When FeRuAg2O8 [I-4] is calculated with OFR2, the atomic volume is 11.9 Å^3/atom.
When HfCa₆Se₈ [Fm3̄m, no. 225] is calculated with PET-OMAD-S (machine-learned potential), the atomic volume is 26.3 Å^3/atom.